{"compound": "the gas-phase dissociative electron attachment e⁻ + AlF3 → AlF2⁻ + F", "method": "CCSD(T)//ωB97X-D3(BJ)", "remark": "not checked against measurements", "0 K thermochemical limit for the reaction [eV]": 4.69}
{"compound": "the gas-phase reaction SiHMe3 + H2O → SiMe3(OH) + H2", "method": "transition-state theory on r2SCAN-D4//PBE0-D3(BJ)", "remark": "not checked against measurements; the barrier from the reactants' complex may be much higher", "decadic logarithm of the rate per molecule (s⁻¹) at T = 200 °C with 100 Pa of the co-reactant": -12.9, "decadic logarithm of the rate per molecule (s⁻¹) at T = 300 °C with 100 Pa of the co-reactant": -10.1, "decadic logarithm of the rate per molecule (s⁻¹) at T = 400 °C with 100 Pa of the co-reactant": -8.2}
{"compound": "2H-aluminum nitride", "system": "nitrogen–aluminum divacancy (VN–VAl), lowest-energy structure taken separately for each charge", "method": "DD-r2SCAN", "remark": "not checked against measurements", "relaxation volume ΔV_rel of the 0 charge state [Å³]": 8.0, "dE_f/dε for biaxial strain in the (001) plane, tension positive, q = 0 [meV/%]": -228, "rate of change of the formation energy with uniaxial-stress tensile strain along [100], q = 0, lowest value over orientations [meV/%]": -100, "strain sensitivity of the defect formation energy under [100] uniaxial tensile stress, signed maximum over orientations (q = 0) [meV/%]": -72}
{"compound": "one rhenium atom on an unsupported, defect-free monolayer of 1H-MoSe2", "method": "r2SCAN+rVV10", "remark": "not checked against measurements; a trap on the path costs more to leave", "cross-layer diffusion barrier starting at the landing site [eV]": 0.05}
{"compound": "monoclinic hafnium oxide", "system": "silicon-carbon pair (SiHf–CO), charge +2, on the O site with 3 Hf at 2.04 to 2.14 Å, atom: C with 2 O at 1.44 to 1.48 Å, 1 Si at 1.84 Å and 1 Hf at 2.41 Å, part of the defect", "method": "r²SCAN", "net Bader charge on C in the ground state [e]": -0.12}
{"compound": "monoclinic gallium sesquioxide", "system": "Tc atom occupying a Ga lattice site, gallium site having 6 oxygen neighbours, mean distance 2.00 Å, excess of spin-up over spin-down worth 2 μB at charge +2 and 3 μB at charge +1", "method": "r2SCAN + one-dimensional multiphonon theory with HSE06 coupling", "remark": "the host also self-traps holes; the repulsion is overstated; such values missed their lab check badly, and real capture can be far faster", "direct multiphonon hole capture cross-section at 300 K, charge state +1 [cm²]": 9.1e-22}
{"compound": "bixbyite indium oxide", "system": "carbon-aluminum pair (CO–AlIn), charge +2, C1 symmetry, local vibrational mode: the 4th highest of 7", "method": "r²SCAN", "remark": "its lab check passed, but had no case like this; the structure may be metastable in r2SCAN", "harmonic vibrational wavenumber [cm^-1]": 751}
{"compound": "amorphous Al2SiO5", "system": "reaction Si-O + HF → Si-F + H-O of one molecule with one Si-O bond, at one 1.64 Å bond picked as typical, with the attacked Si bonded to 4 O, and the leaving O to 1 Si and 1 Al at an angle of 129° to the bond", "method": "rev-vdW-DF2 on r2SCAN+rVV10 geometries", "remark": "the same calculation in r2SCAN+rVV10 missed its lab check on reaction energies; a learned potential made the glass; the search is unsure in glasses with a metal; the molecule splits at another bond first", "reaction energy relative to the gas-phase molecule and the pristine glass (negative = exothermic) [eV]": 0.40}